DFT results

Within r²SCAN, CoPd3 (space group Pm-3m) is found to have a density of states at the Fermi level of 1.327 per eV per atom.
Mg2Ti3C2O3 (space group R-3m) was studied in r²SCAN, where its density of states at the Fermi level equals 0.20 per eV per atom.
TiMo3N4 (space group Fmm2, orthorhombic) was studied in r²SCAN, where its density of states at the Fermi level equals 0.33 per eV per atom.
Within r²SCAN, ScNi2B2C (space group I4/mmm) is found to have a density of states at the Fermi level of 0.542 per eV per atom.
Within r²SCAN, LiAlSi7As2 (space group P-3m1, trigonal) is found to have a density of states at the Fermi level of 0.145 per eV per atom.
CsNdCuTe3 (space group Cmcm, orthorhombic) was studied in optB86b-vdW, where its density of states at the Fermi level equals 0.67 per eV per atom.